DFT results

Task: estimate the DFT (PBEsol) result for Er2MgNi2 (space group Cmmm).
Answer: formation energy from the elements -0.4 eV per atom

Q: What does r2SCAN meta-GGA give for PaON (space group P4/nmm)?
A: The formation energy from the elements is -2.7 eV per atom.

Task: estimate the r2SCAN+U result for SrNiF6 (space group R-3m).
Answer: formation energy from the elements -2.7 eV per atom

Q: What does r2SCAN+U give for Ba2CoMnO6 (space group C2/m)?
A: The formation energy from the elements is -2.2 eV per atom.

Experimentally, DyAlO3 (perovskite, Pnma) has a formation enthalpy of -1794.6 kJ/mol, or -3.72 eV/atom (298 K).
Q: What does r2SCAN meta-GGA give for DyAlO3 (space group Imma)?
A: The formation energy from the elements is -3.6 eV per atom.

In the lab, Hg2SO4 (P2/c) shows a formation enthalpy of -741.99 kJ/mol, or -1.0986 eV/atom (298 K).
Task: estimate the HSE06+D3 result for mercurous sulfate (space group P2/c).
Answer: formation energy from the elements -1.0 eV per atom

When LaSe (Fm-3m) is measured, the formation enthalpy is -405 kJ/mol (cubic, 298 K).
Task: estimate the r2SCAN+rVV10 result for NaCl-type lanthanum monoselenide.
Answer: formation energy from the elements -2.3 eV per atom

Q: What does r2SCAN meta-GGA give for full-Heusler Pt2ScSn?
A: The formation energy from the elements is -0.9 eV per atom.